First-principles data

crystal, space group, system, functional, remark, result
Zn4SeS3, P-43m, "interstitial P, an ordered alloy", r2SCAN with HSE06 band edges, a lower state may be missing; the host's gap may be too narrow, ε(+/0) − Ev 0.96 eV; Ec − ε(+/0) 2.07 eV; ε(0/-) − Ev 2.13 eV; Ec − ε(0/-) 0.90 eV
wurtzite ZnO, P63mc, "Al–Ag defect pair (Al(Zn)–Ag(Zn)), lowest-energy structure taken separately for each charge", DFT-HSE06, not checked against measurements, "lowest principal elastic dipole moment at charge 0 (positive sign: defect expands the lattice) 3.0 eV; intermediate principal elastic dipole component, charge 0 (sign convention: positive = expansive) 3.1 eV; highest principal component of the elastic dipole tensor, P_max (charge state 0, positive for expansion of the host) 4.5 eV"
monoclinic ZrO2, P21/c, "F on O's site next to Nb on Zr's site, charge 0, spin 1, on the O site with 3 Zr at a mean 2.09 Å, about C1 symmetry, nucleus: F with 2 Zr at 2.15 to 2.26 Å and 1 Nb at 2.22 Å, part of the defect, 2.22 Å from the atom with the most spin", PBEsol on HSE06 geometries, -, spin-up minus spin-down electron count in the atom's Voronoi cell 0.057 electrons
CH3CH(CH3)NCHCHNC(CH2)CH3* → CH3CH(CH3)NCH* + CH3C(CH2)NCH* on the Ni/Si-terminated NiSi(010) surface (b < a < c), -, -, r2SCAN+rVV10//rev-vdW-DF2, the same calculation in rev-vdW-DF2 missed its lab check; the saddle has no imaginary mode on a rigid slab, activation energy from the adsorbed reactant 1.47 eV; apparent activation energy relative to the gas-phase reactant -3.27 eV
tetragonal (P42/nmc) ZrO2 with Sn on 6.25% of the cation sites, -, "clamped to the polar phase's (111) plane at +2% biaxial strain, in its own lowest orientation, one quasi-random Zr30Sn2O64 cell", DFT-r2SCAN, "not checked against measurements; the tetragonal cell is distorted, and is tetragonal only on average", theoretical band-gap energy (counting any defect levels) 4.63 eV
HCOOH* → HCOO* + H* on acac-precovered Ru(0001) (2.5 acac/nm²), -, "1.59 nm² cell, acac: acetylacetonate", optB88-vdW//rev-vdW-DF2, the same calculation in rev-vdW-DF2 missed its lab check on clean surfaces' barriers, activation energy from the adsorbed reactant 0.30 eV; activation energy of the reverse reaction from the separately adsorbed products 1.66 eV
"clean In2O3(111) (bixbyite, space group Ia-3)", -, "Cl atom (bonded to Mo) of intact adsorbed MoO2Cl2, adsorbate coverage of 0.56 per nm²", HSE06 ΔSCF on r2SCAN+rVV10 geometries, "its lab check passed, but had no case like this; at best metastable, as a reacted form is lower; less sure, as electrons probably drifted into a level that the hole pulls down", BE(Cl 2p3/2) relative to E_vac of the surface prior to adsorption (single-line experimental calibration) 204.35 eV
"polar orthorhombic ZrO2 (Pca2₁) with N on 3.12% of anion sites, charge-compensated by vacancies on 1.56% of O sites", -, "(111) film, -2% biaxial strain, Zr32O61N2 supercell, uniform polarization reversal via the tetragonal phase", DFT-PBEsol, the same calculation in r2SCAN+rVV10 missed its lab check; real films switch at far lower fields, "forward intrinsic coercive field (maximum-slope estimate from the switching path) 7.9 MV/cm; backward-switching intrinsic Ec, from the steepest gradient of the energy–polarization path 6.2 MV/cm"
diamond-cubic Ge, -, "Fe substitutional (Fe(Ge)), at the measured lattice, charge -2, spin 2, about D2d symmetry, nucleus: Ge with 4 Ge at 2.44 to 2.45 Å, 6.18 Å from the atom with the most spin, mean of 8 alike", PBEsol on HSE06 geometries, another electronic state than HSE06's, spin-up minus spin-down electron count in the atom's Voronoi cell 0.015 electrons
interstitial oxygen in amorphous Ga2O3, -, "where at net charge 0 the defect is a peroxide dumbbell, its two O ends bound to Ga at 1.95/1.97 Å and 1.91/2.03 Å respectively", DFT-r2SCAN, "a learned potential made the glass; not checked against measurements, and a related check on crystals missed; a single hole may be bound too weakly; one site in one model; includes a lasting rearrangement of the glass", Ec − ε(-/2-) 1.60 eV; ε(-/2-) − Ev 0.81 eV
single O atom on a freestanding 1H-MoS2 monolayer with one S vacancy in the top surface, -, -, rev-vdW-DF2 on r2SCAN+rVV10 geometries, "r2SCAN+rVV10 missed the one such barrier measured; bonds of the sheet break open; the guest pulls one of the sheet's atoms from its place; assumes that the spin changes freely; partly strain, at r2SCAN+rVV10's lattice constant", "top-to-bottom penetration barrier from the landing site 6.18 eV; barrier to pass through the sheet from where it lands, from below 2.63 eV"
hydrogen-covered silicon (001)-2×1 surface containing rebonded SB steps, -, "reaction SiH3(g) + H* → SiH4(g) (abstraction by a radical) at a surface Si atom that is rebonded to a step, lateral cell area of 4.73 nm²", transition-state theory on HSE06-D3(BJ)//r2SCAN+rVV10, r2SCAN+rVV10 missed its lab check on barriers; a barrierless path may exist; the surface has already gained unpaired spins, "lg(k/s⁻¹), adsorbed state → TS, at 400 °C 10.8; lg(k/s⁻¹), adsorbed state → TS, at 600 °C 11.8; lg(k/s⁻¹), adsorbed state → TS, at 800 °C 12.4"
C, Fd-3m, "vacancy–Al defect pair (V(C)–Al(C)), charge 0, spin 1/2, about Cs symmetry, nucleus: Al with 6 C at 1.98 to 2.06 Å, part of the defect, 2.06 Å from the atom with the most spin", DFT-HSE06, the isotropic part lacks core polarization, principal ²⁷Al hyperfine coupling of smallest magnitude -78.4 MHz; principal ²⁷Al hyperfine coupling of second-largest magnitude -82.9 MHz; ²⁷Al principal hyperfine constant Aii (largest in magnitude) -85.7 MHz
PH3 adsorbed on Rh(100), -, -, detailed balance with unit sticking on r2SCAN+rVV10//rev-vdW-DF2, the same calculation in rev-vdW-DF2 missed its lab check on binding energies, log₁₀ of the desorption rate coefficient in s⁻¹ at 200 °C -5.2; log₁₀ of the desorption rate coefficient in s⁻¹ at 300 °C -1.7; log₁₀ of the desorption rate coefficient in s⁻¹ at 400 °C 0.8
gaseous LaI2, -, name: lanthanum diiodide, binary-encounter-Bethe (BEB) theory on G0W0 levels//ωB97X-D3(BJ), not checked against measurements, "electron-impact ionization rate constant (Maxwellian EEDF, Te = 2 eV) 2.7e-15 m³/s; electron-impact ionization rate constant (Maxwellian EEDF, Te = 3 eV) 1.3e-14 m³/s; electron-impact ionization rate constant (Maxwellian EEDF, Te = 5 eV) 5.6e-14 m³/s; electron-impact ionization rate constant (Maxwellian EEDF, Te = 10 eV) 2e-13 m³/s"
"Pbcn-phase HfO2 with Pr substituting 6.25% of the cations, compensated by O vacancies at 1.56% of O sites", -, "fully relaxed Hf30Pr2O63 supercell, one special quasi-random structure", HSE06 on r2SCAN+rVV10 geometries, not checked against measurements; 4f levels left out, "E_HOMO − E_HOMO(polar Pca2_1 phase), anion-aligned -0.24 eV; conduction band minimum relative to that of the polar Pca21 phase (aligned at the anions) -0.29 eV"